Calculated properties

1. Pb3Ga4Al6GeO20 (C2/m): DFT (r2SCAN) net magnetic moment μ 0.00 μB per atom
2. chalcopyrite-type ZnSnP₂: DFT (r2SCAN) net magnetic moment μ 0.00 μB per atom
3. MgGa₂GeN₄ (Cmc2₁, #36): DFT (r2SCAN) net magnetic moment μ 0.00 μB per atom
4. La₃BiSe₃ (Pm3̄m, #221): r2SCAN+rVV10 net magnetic moment μ 0.00 μB per atom
5. KV₆S₈ (P6̄, #174): DFT (r2SCAN) net magnetic moment μ 0.00 μB per atom
6. Mg3BeS4 (P-43m): DFT (r2SCAN) net magnetic moment μ 0.00 μB per atom
7. IrPd₂Ag (P4/mmm, #123): DFT (r2SCAN) (remark: the magnetic order is undecided) net magnetic moment μ 0.40 μB per atom
8. Ba₃C₄N₂ (P2₁/c, #14): DFT (r2SCAN) net magnetic moment μ 0.00 μB per atom
9. V₂O₃ (C2/c, #15): r2SCAN+U (remark: the magnetic order is undecided) net magnetic moment μ 0.00 μB per atom
10. PtCuSi (Pnma): DFT (r2SCAN) net magnetic moment μ 0.00 μB per atom
11. NaCu₂VO₄ (I4̄2m, #121): r2SCAN+U net magnetic moment μ 0.00 μB per atom
12. LiRuAlH₆ (R3, #146): hybrid DFT (HSE06) net magnetic moment μ 0.00 μB per atom